| formula | symmetry | case | method | result |
|---|---|---|---|---|
| wurtzite aluminum monophosphide | - | at a pressure of 1 GPa | GFN1-xTB (tight binding) | average volume per atom 21.2 Å3/atom |
| MgScGa2 | P4/mmm | - | DFT-r2SCAN | ΔEf -0.50 eV/atom |
| vanadium rhodium carbide (V₂RhC) | R3m, #160 | - | DFT-PBEsol | DOS within ~0.2 eV of EF 0.732 states/eV per atom; ⟨vF⟩ 2.844 10⁵ m/s; isotropic shear modulus μ (Hill approximation) 109.3 GPa; isotropic Young's modulus in the Voigt–Reuss–Hill (VRH) scheme 287.9 GPa; elastic stiffness coefficient c11 416.3 GPa; elastic stiffness coefficient c12 181.9 GPa |
| niobium molybdenum oxide (Nb₂MoO₈) | P1, #1 | - | SevenNet-l3i5 (machine-learned potential) | isotropic shear modulus μ (Hill approximation) 46.03 GPa; isotropic Young's modulus in the Voigt–Reuss–Hill (VRH) scheme 122.5 GPa; polycrystalline Poisson's ratio ν (Hill average) 0.331; vL (polycrystal) 6.582 km/s; transverse sound velocity vt of the polycrystalline aggregate 3.311 km/s; elastic-constant Debye temperature TD 450.9 K |
| yttrium lanthanum silicide (YLaSi₂) | Amm2, #38 | - | DFT-HSE06 | bulk modulus 82 GPa |
| IrNiSn₄ intermetallic | P4/mmm, #123 | - | BEEF-vdW | DOS within ~0.2 eV of EF 0.402 states/eV per atom |
| cesium rubidium rhodium chloride (Cs₂RbRhCl₆) | Fm3̄m, #225 | shear strain of +4.5% between the [110] and [001] directions | DFT-HSE06 | theoretical minimum direct band gap 3.503 eV |
| Na₃Ba₂CaP₂Sb | Amm2, #38 | - | DFT-r2SCAN | a 4.692 Å; cell parameter along the b axis 13.61 Å; length of lattice vector c 8.032 Å; density 3.675 g/cm3; average nearest-neighbor distance ⟨dNN⟩ 3.077 Å |